Simulation summary

An O atom (bonded to 2 Ga at 1.77 to 1.78 Å) in InGaZnO4 quenched into the amorphous state at 270 K ps⁻¹ (defect-free, quenched sample 3) was studied in HSE06 on r²SCAN geometries (remark: such values missed their lab check; a learned potential made the glass), where its quadrupole coupling C_Q of ¹⁷O equals -7.11 MHz.

Within rev-vdW-DF2, Pt in place of one Ir atom 0.3 Å below the Al/Ir-terminated IrAl(110) surface is found to have a height of Pt above the clean surface's top atoms of -0.20 Å, a displacement of Pt from the lattice site of 0.05 Å, a distance from Pt to the nearest Al of 2.54 Å, a distance from Pt to the nearest Ir of 2.98 Å, a Bader charge of Pt of -1.88 e and a largest displacement of a host atom of 0.03 Å.

dmbd adsorbed on Ru(0001) (dmbd: 2,3-dimethylbutadiene) was studied in rev-vdW-DF2, where its shortest bond from adsorbate C to surface Ru equals 2.16 Å, its shortest bond from adsorbate H to surface Ru equals 1.92 Å, its C-H bond length within the adsorbate equals 1.16 Å and its longest C-C bond length within the adsorbate equals 1.51 Å.

the aqueous equilibrium [SiO2(OH)2]²⁻ + C2H4O3 ⇌ [SiO(C2H2O3)(OH)2]²⁻ + H2O (ligand, in any protonation state: glycolate) was studied in ωB97M-V/SMD//B3LYP-D4 with no outer waters (remark: not checked against measurements, and ωB97M-V/SMD's mean absolute error on binding constants is 8.1 log units), where its log10 of the equilibrium constant at 25 °C equals 15.1 and its standard Gibbs energy of reaction at 25 °C equals -85.9 kJ/mol.